First-principles data

| Crystal | Symmetry | System | Method | Remark | Formation energy [eV per atom] |
|---|---|---|---|---|---|
| Sn2TiO4 | P42/mbc | - | DFT-PBEsol | - | -2.10 |
| monoclinic NiPt2Ru3 | No. 8 | - | DFT-PBEsol | - | 0.04 |
| tetragonal CsH8Pd2Rb3 | No. 81 | - | mBEEF | - | -0.39 |
| α-Br8Nb3 | - | atomically thin sheet, 1L | r2SCAN+D3(BJ) | - | -1.23 |
| La6AgAu3 | Amm2 | - | MACE-MPA-0 (machine-learned potential) | - | -0.52 |
| cubic NiRhV6 | No. 200 | - | LAK | doubtful: it includes the strain energy of another functional's geometry | -0.20 |
| trigonal NO2Zr8 | No. 164 | - | DFT-HSE06 | doubtful: it includes the strain energy of another functional's geometry | -1.34 |
| monoclinic Cd2HgMg2SSe4 | No. 6 | - | DFT-r2SCAN | - | -0.94 |
| orthorhombic AgBrCl2ILiTl2 | No. 25 | - | vdW-DF-C09 | - | -1.15 |
| hexagonal AlHf4Zr | No. 174 | - | PET-OMAD-S (machine-learned potential) | - | -0.13 |
| orthorhombic B3CHf2 | No. 44 | - | MACE-MPA-0 (machine-learned potential) | - | -0.73 |
| hexagonal CoGaY | No. 189 | - | DFT-r2SCAN | - | -0.36 |
| tetragonal Ca2Rh | No. 140 | - | r2SCAN+SOC | doubtful: it includes the strain energy of another functional's geometry | -0.33 |
| trigonal Hf6NO | No. 163 | - | mBEEF | doubtful: it includes the strain energy of another functional's geometry | -1.21 |
| monoclinic Al5GaIn2P6Sb2 | No. 8 | - | DFT-r2SCAN | - | -0.43 |
| monoclinic Cd3Hg4STe6 | No. 8 | - | r2SCAN+SOC | doubtful: it includes the strain energy of another functional's geometry | -0.38 |